(010) ordered Sn0.5Si0.5O2 surface [Cmmm, no. 65], slab thickness = 9.6 Å / PBE (remark: doubtful: it includes the strain energy of another functional's geometry) / surface energy 1.2 J m⁻²
RuAsP [Pmn21], Re substituting for Ru, 1 in 8 / PBE / lattice parameter a 2.958 Å / cell parameter along the b axis 5.331 Å / c-axis length 6.100 Å / average distance from the impurity site to the 6 nearest atoms 2.449 Å / ΔV_atom/V_atom 0.744 %
ordered W0.5Mo0.5O3 [Pm, no. 6] / HSE06@PBE / calculated band-gap energy 3.0 eV
AgHgAsS3 [Cc, no. 9] / r²SCAN / directional harmonic mean hole mass ⟨1/m_h*⟩⁻¹ 1.002 m₀
(001) CrB-type CaSi surface [Cmcm, no. 63], slab thickness = 9.7 Å / PBEsol / surface energy 0.9 J m⁻²
CaSO4 [Pmn2_1, no. 31], neutral calcium monovacancy, 24-atom supercell, referenced to the pure elements / r²SCAN+D3(BJ)-ATM (remark: doubtful: it includes the strain energy of another functional's geometry) / defect formation energy 11.9 eV
In3Al2GaP2As4 [C2, no. 5] / r²SCAN (remark: doubtful: it includes the strain energy of another functional's geometry) / ΔH_f -0.5 eV atom⁻¹
simple cubic Ge, neutral interstitial boron atom, 32 atoms per supercell / GFN1-xTB (tight binding) / density of states N(E) averaged over approximately E_F ± 0.4 eV 0.441 states/eV per atom
r-BN, atomically thin sheet, 2L / r²SCAN+rVV10 / effective mass of electrons 0.49 m₀
LiAlO2 [P4_12_12, no. 92], neutral aluminum monovacancy, 32 atoms per supercell / PBEsol / total spin magnetic moment of the cell 3 Bohr magnetons / highest spin magnetic moment among all atomic sites 0.516 Bohr magnetons
wurtzite AlN [P6_3mc, no. 186] / PBEsol / calculated band-gap energy 4.1 eV [measured: band gap = 6.2 eV (wurtzite, 298 K)]
ordered Al0.125Ga0.875P0.875Sb0.125 [Cm, no. 8] / GFN1-xTB (tight binding) / E_mix (ref. Ga8P7Sb and Al8P7Sb, both Cm) -19.24 meV atom⁻¹
HfTaS2Te2 [P2/m, no. 10] / PBE+D3(BJ) / density of states N(E) averaged over approximately E_F ± 0.2 eV 0.491 states/eV per atom
In5N2P3 [Cm, no. 8], substitutional lead on the indium site (site 4 of 5), 1/15 substitution / r²SCAN / lattice parameter a 6.806 Å / cell parameter along the b axis 3.930 Å / c-axis length 16.41 Å / avg. dopant–NN distance 2.222 Å / ΔV_atom/V_atom 1.288 %
ordered W0.5Mo0.5Te1.25Se0.75, atomically thin sheet / PBE (remark: doubtful) / valence band maximum below the vacuum level 4.9 eV
Li4SiO4 [Cmcm, no. 63] / rigid-ion Morse (force field) / V/N 9 Å³ per atom